{"formula": "La6Rh3Au", "sg": "P21/m, no. 11", "xc": "r²SCAN", "computed electronic band gap Eg with SOC included [eV]": 0.00}
{"formula": "Y4SnBiN", "sg": "Cmcm, no. 63", "xc": "r2SCAN+rVV10", "computed electronic band gap Eg with SOC included [eV]": 0.00}
{"formula": "HfTaN", "sg": "C2/m, no. 12", "xc": "HSE", "computed electronic band gap Eg with SOC included [eV]": 0.00}
{"formula": "Sc5HfN6", "sg": "C2/m", "xc": "r²SCAN", "computed electronic band gap Eg with SOC included [eV]": 0.00}
{"formula": "SrNp2F11", "sg": "Ibam", "xc": "r2SCAN+U", "computed electronic band gap Eg with SOC included [eV]": 0.00}
{"formula": "Mg4NiBi", "sg": "C2/c, no. 15", "xc": "HSE", "computed electronic band gap Eg with SOC included [eV]": 0.00}
{"formula": "NiPdTe", "sg": "Pnma", "xc": "HSE", "computed electronic band gap Eg with SOC included [eV]": 0.00}
{"formula": "Mo2SbSe2", "sg": "P21/m, no. 11", "xc": "HSE", "computed electronic band gap Eg with SOC included [eV]": 0.00}
{"formula": "SrAu3Zn2", "sg": "Cmcm, no. 63", "xc": "r²SCAN", "computed electronic band gap Eg with SOC included [eV]": 0.00}
{"formula": "AuSn3Te2", "sg": "I4/mmm, no. 139", "xc": "r2SCAN+rVV10", "computed electronic band gap Eg with SOC included [eV]": 0.00}
{"formula": "La21Fe8C12Sb7", "sg": "Fm-3m, no. 225", "xc": "r²SCAN", "computed electronic band gap Eg with SOC included [eV]": 0.00}
{"formula": "ScPtIn2", "sg": "Cmcm", "xc": "r²SCAN", "computed electronic band gap Eg with SOC included [eV]": 0.00}
{"formula": "MoNi2Ir", "sg": "I-4m2, no. 119", "xc": "r²SCAN", "computed electronic band gap Eg with SOC included [eV]": 0.00}
{"formula": "YbPu(BO3)2", "sg": "R-3", "xc": "r2SCAN+U", "computed electronic band gap Eg with SOC included [eV]": 0.00}
{"formula": "Sn2Sb2Te5", "sg": "P-3m1", "xc": "HSE", "computed electronic band gap Eg with SOC included [eV]": 0.00}
{"formula": "Ag3ThI8", "sg": "R-3m, no. 166", "xc": "r2SCAN+rVV10", "computed electronic band gap Eg with SOC included [eV]": 0.00}
{"formula": "Pd2TeSe2", "sg": "P21/m, no. 11", "xc": "HSE", "computed electronic band gap Eg with SOC included [eV]": 0.00}
{"formula": "Pd3BiAs", "sg": "Immm", "xc": "r²SCAN", "computed electronic band gap Eg with SOC included [eV]": 0.00}
{"formula": "BiRe2O6", "sg": "C2/c, no. 15", "xc": "HSE", "computed electronic band gap Eg with SOC included [eV]": 0.00}
{"formula": "Pd5Cu2Sb", "sg": "I4/mmm, no. 139", "xc": "r²SCAN", "computed electronic band gap Eg with SOC included [eV]": 0.00}
{"formula": "Ca2Ir3Ge", "sg": "R-3m, no. 166", "xc": "r²SCAN", "computed electronic band gap Eg with SOC included [eV]": 0.00}
{"formula": "CoU2S5", "sg": "C2/c, no. 15", "xc": "r²SCAN", "computed electronic band gap Eg with SOC included [eV]": 0.00}
{"formula": "Ag2Sn2Te3", "sg": "P21/c, no. 14", "xc": "HSE", "computed electronic band gap Eg with SOC included [eV]": 0.00}
{"formula": "BiThTe", "sg": "P4/nmm", "xc": "HSE", "computed electronic band gap Eg with SOC included [eV]": 0.00}
{"formula": "Sc3RhAl3Sn2", "sg": "P-62m, no. 189", "xc": "r²SCAN", "computed electronic band gap Eg with SOC included [eV]": 0.00}
{"formula": "LaAlBi2", "sg": "P6/mmm, no. 191", "xc": "HSE", "computed electronic band gap Eg with SOC included [eV]": 0.00}
{"formula": "α-PdBi2", "sg": "C2/m, no. 12", "xc": "r²SCAN", "computed electronic band gap Eg with SOC included [eV]": 0.00, "experiment": "band gap = 0 eV (α, a metal, no gap)"}
{"formula": "CdSn2As2", "sg": "R-3m, no. 166", "xc": "HSE", "computed electronic band gap Eg with SOC included [eV]": 0.00}
{"formula": "Sn3S4", "sg": "R-3m, no. 166", "xc": "HSE", "computed electronic band gap Eg with SOC included [eV]": 0.00}
{"formula": "La2Ni3PdSb4", "sg": "P-4m2", "xc": "HSE", "computed electronic band gap Eg with SOC included [eV]": 0.00}
{"formula": "Rh6Zn5Sb", "sg": "Immm, no. 71", "xc": "r²SCAN", "computed electronic band gap Eg with SOC included [eV]": 0.00}
{"formula": "Po3Br", "sg": "P-1, no. 2", "xc": "r2SCAN+rVV10", "computed electronic band gap Eg with SOC included [eV]": 0.00}